DFT results

compound & symmetry & system & functional & result \\
\hline
Nb4W5 & I4/mmm & (100) surface, 9.6 Å film & HISS & electron work function 3.8 eV \\
Cd2Sn2As3Sb & C2 & P substituting for As (site 1 of 2), 1 in 12 & DFT-r2SCAN & unit-cell parameter a 13.64 Å; cell length b 6.237 Å; unit cell dimension c 6.264 Å; mean dopant–neighbour distance over the 4 closest atoms 2.565 Å; atomic volume change ΔΩ/Ω$_0$ -0.657 % \\
MgLaRhGe2 & I-4m2 & - & PET-OMat-S (machine-learned potential) & C44 60.80 GPa; polycrystalline Poisson's ratio ν (Hill average) 0.271; longitudinal wave speed c$_L$ in a polycrystal 4.782 km/s; v$_t$ (polycrystal) 2.680 km/s; θ$_D$^el 326.8 K \\
trigonal Y$_3$Pd$_2$Zn & P$\bar{3}$m1, no. 164 & neutral V$_\text{Y}$ (next to 4 Pd and 4 Zn), 36-atom supercell, elemental reference states & DFT-r2SCAN & ΔE$_f$ 1.9 eV \\
tetragonal Mn$_5$Fe$_2$Ni$_3$ & P4/mmm, no. 123 & (110) slab, film thickness 4.0 Å & DFT-r2SCAN & specific surface energy 1.9 J m⁻² \\
tetragonal ordered Zr$_{0.75}$Ti$_{0.25}$N & I4/mmm, no. 139 & (100) slab, film thickness 9.0 Å & DFT (LDA) & electron work function 2.7 eV \\
Cs$_2$MnBr$_6$ & - & (111) surface slab, about 12 Å thick, orientation given in the ordered crystal's axes, with thallium in place of the outermost cesium & DFT (LDA) & calculated band gap 0.7 eV \\
monoclinic Mg$_2$ZnO$_3$ & C2/c, no. 15 & - & DFT-PBEsol & average distance between Zn and its 6 nearest neighbours 2.134 Å \\
monoclinic ordered HfGe$_{0.5}$Si$_{0.5}$O$_4$ & C2, no. 5 & neutral V$_\text{Hf}$ (site 2 of 2), supercell size: 24 atoms & DFT-r2SCAN & average nearest-neighbor outward relaxation at the defect site 0.137 Å; maximum atomic displacement in the host lattice 0.278 Å \\
rhombohedral Hf$_2$TaSe$_6$ & R$\bar{3}$, no. 148 & 2D slab, layer count 3 & r2SCAN+rVV10 & DOS near E$_F$ (about ±0.2 eV) 0.406 states/eV per atom \\
rhombohedral Rb$_5$CuBiSb & R3m, no. 160 & - & DFT-HSE06 & ρ$_{calc}$ 4.098 g/cc; mean NN distance 3.301 Å; unit-cell parameter a 6.269 Å; unit cell dimension c 29.35 Å; mean nearest-neighbour distance of Sb 2.503 Å; mean nearest-neighbour distance of Bi 2.596 Å \\
tetragonal Cu$_2$CrSe$_4$ & P$\bar{4}$2m, no. 111 & - & DFT-HSE06 & calculated largest energy gap near the Fermi level 0.843 eV; calculated E$_{LUMO}$ − E$_{HOMO}$ 0.843 eV \\